Simulation summary

Crystal & Space group & System & Theory & Remark & Result \\
\hline
CH2N–TiSi2(131) adsorption system (Strukturbericht C54 substrate, Si/Ti termination, Miller indices in the a < b < c setting) & - & - & rev-vdW-DF2 & - & net charge of the adsorbed species by Bader analysis -1.50 e; ΔΦ (after minus before adsorption) at one adsorbate per 1.11 nm² -0.01 eV; wavenumber of the stiffest harmonic adsorbate mode 3046 cm-1 \\
the gas-phase ion-pair formation e⁻ + GeCl3(OSiMe3) → GeCl3⁻ + OSiMe3⁺ (rearranged) + e⁻ & - & - & ωB97M-V//ωB97X-D3(BJ) & not checked against measurements & thermochemical threshold at 0 K 6.47 eV \\
gas-phase protolysis Ru(C2H5)Cp(CO)2 + CH3CH(CH3)OH → Ru(CH3CH(CH3)O)Cp(CO)2 + C2H6 & - & - & PBE0-D3(BJ)//ωB97X-D3(BJ) & the same calculation in ωB97M-V missed its lab check on activation energies & ΔH‡(298 K) relative to separated reactants on the singlet surface 199.4 kJ mol⁻¹ \\
the gas-phase reaction GaH2(NEt2) → GaH2(NHEt) + C2H4 & - & - & transition-state theory on ωB97M(2)//ωB97M-V & not checked against measurements & log10 of the high-pressure-limit rate constant in s⁻¹ at 200 °C -19.7; log10 of the high-pressure-limit rate constant in s⁻¹ at 300 °C -13.9; log10 of the high-pressure-limit rate constant in s⁻¹ at 400 °C -9.7 \\
gaseous CF3OO & - & name: trifluoromethylperoxyl radical & binary-encounter-Bethe (BEB) theory on Hartree-Fock orbitals with an ωB97M-V threshold & - & maximum total EI cross section 6.46 Å² \\
ZrO2 with the monoclinic P21/c structure and 12.5% cationic substitution by Te & - & fully relaxed Zr28Te4O64 supercell, one special quasi-random structure & r²SCAN+rVV10 & not checked against measurements & one third of the trace of the optical dielectric tensor 5.12 \\
brookite SnO2 & - & stress-free & HSE06 on r²SCAN+rVV10 geometries & the same calculation in r2SCAN+rVV10 missed its lab check; the brookite cell's phonons weren't tested & ΔE_tot w.r.t. the rutile-type phase 166.6 meV per formula unit \\
amorphous indium gallium zinc oxide with an atomic ratio of In:Ga:Zn = 1:2:1 & - & In atom (neighbours O at 2.09, 2.15, 2.55 and 2.64 Å; nearest metal In at 3.14 Å; 2.6 Å from the defect) with the most spin in its sphere at an O vacancy holding one H (charge 0; as H on metal; the missing O was bonded to 1 In and 2 Zn; nearest metals Zn at 1.8 Å, Zn at 1.8 Å, In at 2.6 Å, Ga at 3.3 Å and Ga at 3.7 Å) & LAK on r²SCAN geometries & a learned potential made the glass; this form is never the stable one in HSE06 & s-orbital spin population in the atom's PAW sphere 0.260 electrons; spin-up minus spin-down p occupancy of the atom's PAW sphere 0.074 electrons; on-site d spin population (PAW sphere) -0.006 electrons \\
vapor-phase oxidative addition (OA) step CuCl + N2H4 → Cu(NH2)2Cl & - & - & transition-state theory with Eckart tunneling on PBE0-D3(BJ)//ωB97X-D3(BJ) & the same calculation in ωB97M-V missed its lab check on rates; spin-contaminated; may be far slower at low pressure; the pair may be trapped as a complex & log10 k_HPL at 100 °C (k in cm³/molecule/s) -13.8; log10 k_HPL at 200 °C (k in cm³/molecule/s) -13.7; log10 k_HPL at 300 °C (k in cm³/molecule/s) -13.6; log10 k_HPL at 400 °C (k in cm³/molecule/s) -13.5 \\
BeAu2 & I4/mmm & - & TASK & not checked against measurements & Sharvin conductance per unit area through the (001) plane 0.832 ×10¹⁵ S/m²; Sharvin conductance per unit area through the (100) plane 0.847 ×10¹⁵ S/m²; Sharvin conductance per unit area through the (110) plane 0.816 ×10¹⁵ S/m²; Sharvin conductance per unit area through the (101) plane 0.838 ×10¹⁵ S/m²; Sharvin conductance per unit area through the (111) plane 0.834 ×10¹⁵ S/m²; orientation-averaged ballistic conductance per unit area 0.843 ×10¹⁵ S/m² \\
bare molybdenum(110) & - & tricarbonyl(trimethylenemethane)ruthenium adsorbed on a full inhibitor layer of aniline (bound by aniline → C6H6N* + ½ H2; 2.6 per nm²), less one molecule per cell,, surface cell area 1.54 nm², p = 10 Pa & transition-state theory on r²SCAN+rVV10 & not checked against measurements; the adsorbed molecule has taken so much charge that it has all but reacted; with estimated vibrations & log10 of the equilibrium site occupancy (fraction of sites) by the intact molecule at 250 °C, neglecting reactions 0.0 \\
surface reaction CH3C(CH2)NCCHN_ads → CH3C(CH)NCCHN_ads + H_ads on CoAl(110), Al/Co termination & - & - & harmonic transition-state theory on r²SCAN+rVV10//rev-vdW-DF2 & the same calculation in rev-vdW-DF2 missed its lab check on barriers; the energy of spin polarization is rev-vdW-DF2's; the slab's lower magnetic state isn't used & log10(k_rev/s⁻¹) at 300 °C, per site at unit coverages 6.9 \\
gaseous SiH2(NsBu2)⁻ & - & singlet, anion of: (di-sec-butylamido)dihydridosilicon & ωB97X-D3(BJ) & - & Hirshfeld charge on Si -0.19 e; q_Hirshfeld of each terminal H on the central Si -0.15 e; Hirshfeld charge on the di-sec-butylamido ligand -0.51 e \\
amorphous HfO2 with 6.7×10¹⁴ OH/cm² & - & reaction O-[C5H13O2Si]* + HfCp(NMe2)3 → O-Hf(C5H5)(NMe2)2* + [C5H13O2Si]NMe2* (HfCp(NMe2)3 = (cyclopentadienyl)tris(dimethylamido)hafnium) at a full inhibitor layer of trimethoxy(propyl)silane (bound by Si(nPr)(OMe)3 + H* → SiC5H13O2* + CH4O; 2.5 per nm²), less one molecule per cell,, surface cell area 1.19 nm², p = 10 Pa & transition-state theory on HSE06-D3(BJ)//r²SCAN+rVV10 & not checked against measurements; a by-product's leaving isn't counted; a higher saddle may lie on the way; an unconfirmed saddle; one patch of a glass that a learned potential made; other bonds change too; the product can fall back, so it assumes a further step that takes 1 s; with estimated vibrations & log10 of the site-normalized net reaction rate in s⁻¹ at 150 °C, with competing channels neglected -18.1; log10 of the site-normalized net reaction rate in s⁻¹ at 250 °C, with competing channels neglected -17.2; log10 of the site-normalized net reaction rate in s⁻¹ at 350 °C, with competing channels neglected -17.3 \\
bond scission of adsorbed PFO that gives PF* and O* on rhodium (111) & - & - & optB88-vdW//rev-vdW-DF2 & not checked against measurements & ΔrE for separately adsorbed species 0.11 eV \\
amorphous indium gallium zinc oxide with an atomic ratio of In:Ga:Zn = 1:4:1 & - & Ga atom (bonded to 6 O at 1.92 to 2.05 Å), non-defective cell, melt-quench realization 2 & r2SCAN & such values missed their lab check; a learned potential made the glass & ⁷¹Ga QCC (C_Q) 10.6 MHz; electric field gradient asymmetry parameter 0.60 \\